Crystal & Case & Method & Remark & Result \\
\hline
a-SiO₂ with an OH site density of 4.1 sites/nm² & reaction O-H* + MoO2Cl2 → O-MoO2Cl* + HCl at a full inhibitor layer of 2,2,6,6-tetramethyl-3,5-heptanedione (enol) (bound by Hthd + OH* → C11H19O2* + H2O; 1.4 per nm²), slab cell with a surface area of 1.45 nm² & ωB97M-V//r2SCAN+rVV10 & not checked against measurements; one patch of a glass that a learned potential made; the reference layer relaxed to a lower form; the slab has a lower form & transition-state energy (relative to the separated reactants) 0.16 eV; activation barrier (from the adsorbed state) 0.90 eV; reaction energy (from the separated reactants to the adsorbed products) -0.22 eV; reaction energy (from the separated reactants to the separated products) 0.13 eV \\
pristine TiN(100) & reaction Ru(EtCp)2 → C14H17Ru* + H* (by C-H scission, on the surface's metal atoms; Ru(EtCp)2 = bis(ethylcyclopentadienyl)ruthenium) at a full inhibitor layer of butanethiol (bound by BuSH → C4H9S* + ½ H2; 5.6 per nm²), slab cell with a surface area of 1.78 nm² & optB88-vdW//r2SCAN+rVV10 & not checked against measurements; from a constrained structure, not a true saddle; the inhibitors move aside, over an unknown barrier; the reference layer relaxed to a lower form & transition-state energy (relative to the separated reactants) 3.56 eV; shift of the transition-state energy by the inhibitor (inhibited less uninhibited surface, each at its best site) 3.35 eV \\
bare ruthenium(0001) & reaction Hf(NMe2)4 → Hf(NMe2)3* + NMe2* (Hf(NMe2)4 = tetrakis(dimethylamido)hafnium) at a full inhibitor layer of hexanethiol (bound by HexSH → C6H13S* + ½ H2; 5.7 per nm²), less one molecule per cell,, slab cell with a surface area of 1.57 nm² & rev-vdW-DF2//r2SCAN+rVV10 & not checked against measurements; a structure isn't fully relaxed; from a constrained structure, not a true saddle & transition-state energy (relative to the separated reactants) 6.30 eV; activation barrier (from the adsorbed state) 6.95 eV; shift of the transition-state energy by the inhibitor (inhibited less uninhibited surface, each at its best site) 8.86 eV \\
a-HfO₂ with an OH site density of 6.7 sites/nm² & reaction O-[C4H12NSi]* + Hf(MeCp)2Me2 → O-Hf(MeCp)2Me* + [C4H12NSi]Me (Hf(MeCp)2Me2 = dimethylbis(methylcyclopentadienyl)hafnium) at a full inhibitor layer of bis(dimethylamino)dimethylsilane (bound by SiMe2(NMe2)2 + H* → SiC4H12N* + C2H7N; 1.7 per nm²), less one molecule per cell,, slab cell with a surface area of 1.19 nm² & optB88-vdW//r2SCAN+rVV10 & not checked against measurements; an unconfirmed saddle; one patch of a glass that a learned potential made; other bonds change too & transition-state energy (relative to the separated reactants) 1.39 eV; activation barrier (from the adsorbed state) 2.95 eV \\
a-Al₂O₃ with an OH site density of 7.2 sites/nm² & reaction MoOF4 → MoOF3* + F* at a full inhibitor layer of (dimethylamino)trimethylsilane (bound by SiMe3(NMe2) + H* → SiC3H9* + C2H7N; 2.7 per nm²), slab cell with a surface area of 1.11 nm² & r2SCAN+rVV10 & not checked against measurements; from a constrained structure, not a true saddle; one patch of a glass that a learned potential made; the slab has a lower form & transition-state energy (relative to the separated reactants) 0.30 eV; activation barrier (from the adsorbed state) 1.11 eV; shift of the transition-state energy by the inhibitor (inhibited less uninhibited surface, each at its best site) 0.99 eV \\
bare tungsten(110) & reaction MoO2Cl2 → MoO2Cl* + Cl* at a full inhibitor layer of acetic acid (bound by AcOH → C2H3O2* + ½ H2; 7.4 per nm²), less one molecule per cell,, slab cell with a surface area of 1.48 nm² & r2SCAN+rVV10 & not checked against measurements; an unconfirmed saddle; the inhibitors move aside, over an unknown barrier & transition-state energy (relative to the separated reactants) 0.27 eV; activation barrier (from the adsorbed state) 1.87 eV \\
amorphous Si₃N₄, surface groups: 4.3 NH₂/nm² + 4.3 NH/nm² & reaction Ru(dmbd)(CO)3 → RuC9H10O3(NH2)* (in which the surface's Si-N bond parts, with what it took from the surface in brackets; Ru(dmbd)(CO)3 = tricarbonyl(2,3-dimethylbutadiene)ruthenium) at a full inhibitor layer of acetylacetone (enol) (bound by Hacac + NH2* → C5H7O2* + NH3; 3.4 per nm²), less one molecule per cell,, slab cell with a surface area of 1.16 nm² & ωB97M-V//r2SCAN+rVV10 & not checked against measurements; its edge-sharing tetrahedra may be unusually reactive; one patch of a glass that a learned potential made; the slab has a lower form & transition-state energy (relative to the separated reactants) 1.02 eV; activation barrier (from the adsorbed state) 1.88 eV; shift of the transition-state energy by the inhibitor (inhibited less uninhibited surface, each at its best site) -0.05 eV; reaction energy (from the separated reactants to the adsorbed products) 0.55 eV \\
bare copper(111) & reaction Ta(NMe2)5 → Ta(NMe2)4* + NMe2* (Ta(NMe2)5 = pentakis(dimethylamido)tantalum) at a full inhibitor layer of acetylacetone (enol) (bound by Hacac → C5H7O2* + ½ H2; 2.7 per nm²), less one molecule per cell,, slab cell with a surface area of 1.48 nm² & r2SCAN+rVV10 & not checked against measurements; an unconfirmed saddle; the inhibitors move aside, over an unknown barrier & transition-state energy (relative to the separated reactants) 0.73 eV; activation barrier (from the adsorbed state) 1.77 eV; shift of the transition-state energy by the inhibitor (inhibited less uninhibited surface, each at its best site) 0.82 eV \\
bare molybdenum(110) & reaction Ru(tmm)(CO)3 → C7H5O3Ru* + H* (by C-H scission; Ru(tmm)(CO)3 = tricarbonyl(trimethylenemethane)ruthenium) at a full inhibitor layer of ethanol (bound by EtOH → C2H5O* + ½ H2; 5.9 per nm²), slab cell with a surface area of 1.54 nm² & r2SCAN+rVV10 & not checked against measurements; an unconfirmed saddle; the inhibitors move aside, over an unknown barrier & transition-state energy (relative to the separated reactants) 0.05 eV; activation barrier (from the adsorbed state) 0.54 eV; shift of the transition-state energy by the inhibitor (inhibited less uninhibited surface, each at its best site) 5.24 eV \\
a-SiCN:H (39 at.% H, Si₃₆N₂₂C₂₈H₅₄) & reaction Si-N + H2O → Si-OH + H-N of one molecule with one Si-N bond, lowest value found among bonds of this type & rev-vdW-DF2 on r2SCAN+rVV10 geometries & barely checked against measurements; the glass is a bond-switching model; probably about 0.2 eV too low, to judge by coupled cluster on molecules & transition-state energy (relative to the free gas and the empty glass) 0.42 eV \\
Si₃₆F₈O₆₈ model of FSG (SiOF) containing 7 atom % F & reaction Si-O + NH3 → Si-NH2 + H-O of one molecule with one Si-O bond, for one representative 1.62 Å Si–O bond, attacked Si coordinated by 4 O, leaving O by 2 Si, Si–O–Si angle 150° & r2SCAN on r2SCAN+rVV10 geometries & barely checked against measurements; the glass is a bond-switching model; probably about 0.2 eV too low, to judge by coupled cluster on molecules & transition-state energy (relative to the free gas and the empty glass) 1.71 eV; activation barrier (from the molecule's lowest state beside the bond) 1.88 eV \\
Si(100)-(2×1), with one OH and one H on each dimer, and every OH on the same side of the row & reaction O-[C3H9Si]* + Ru(EtCp)2 → O-Ru(EtCp)* + [C3H9Si]EtCp (Ru(EtCp)2 = bis(ethylcyclopentadienyl)ruthenium) at a full inhibitor layer of (dimethylamino)trimethylsilane (bound by SiMe3(NMe2) + H* → SiC3H9* + C2H7N; 3.4 per nm²), less one molecule per cell,, 1.18 nm² cell & r2SCAN+rVV10 & not checked against measurements; from a constrained structure, not a true saddle & transition-state energy (relative to the separated reactants) 4.04 eV; activation barrier (from the adsorbed state) 4.97 eV \\